With GGA-PBEsol, we obtain for the (11-20) facet of wurtzite magnesium telluride (space group P6_3mc) (t_film = 20.5 Å) a surface energy of 0.34 J/m2.

Calculations on Ag2Tl2AsCl (space group Pmn2_1) with GGA-PBE yield a density of states within about 0.4 eV of the Fermi level of 0.130 states/eV per atom.

With r²SCAN, we obtain for the (010) facet of SnGeO4 (space group Cmmm) (t_film = 10.0 Å) (remark: doubtful: it includes the strain energy of another functional's geometry) a surface energy of 1.34 J/m2.

Calculations on a neutral aluminum-on-carbon antisite defect (next to 3 Nb and 3 Ti) in titanium niobium aluminum carbide Ti3NbAl2C2 (space group P3m1) (relative to the pure elements, supercell of 32 atoms) with LDA yield a defect formation energy of 6.18 eV.

With r²SCAN, we obtain for the (100) facet of CdZn2S2Se (space group I-4m2) (t_film = 5.9 Å) a calculated smallest direct gap of 2.265 eV.

With r2SCAN+D3(BJ), we obtain for a neutral missing phosphorus atom (site 1 of 2) in Nb4AsP3 (space group C2) (relative to the pure elements, supercell of 32 atoms) (remark: doubtful: it includes the strain energy of another functional's geometry) a defect formation energy of 4.86 eV.

Calculations on cuprostibite (dicopper antimonide) with WC yield a density of states within about 0.2 eV of the Fermi level of 0.320 states/eV per atom.

With GGA-PBE, we obtain for Zr4O4Te3S (space group R3) a volume of 18.1 Å³/atom.